Simulation summary

With LAK on r2SCAN geometries, we obtain for rhombohedral InGaZnO4 (R3m) with B substituting for 11.1% of the Zn (1.4×10²¹ dopants per cm³) (crystal with Ga and Zn in separate layers, periodic array of neutral dopants, at the undoped r2SCAN lattice, site symmetry m, no spin-orbit coupling) (remark: not checked against measurements; another form is close in energy, and other methods may prefer it) a Fermi energy measured from the bottom of the conduction band for rigid filling of the undoped host bands with as many electrons of 1.309 eV and a Fermi-level DOS of the undoped crystal in the rigid-band approximation (RBA) at the same electron density n of 2.1e+21 per eV per cm³.
With r2SCAN, we obtain for oxygen vacancy with incorporated nitrogen near the interface between amorphous HfO2 and the amorphous In2O3 beneath it (1.3 Å into the amorphous In2O3 from interface 1) (remark: one site in one model; the glass itself may hold the carrier; the passivant doesn't stay bonded at the defect; the defect moves or rebonds away from this site; includes a wider rearrangement of the stack; an unsure charge correction; the same calculation in HSE06 missed its lab check) an Et − Ev (+5/+4), a-In2O3 of 0.72 eV.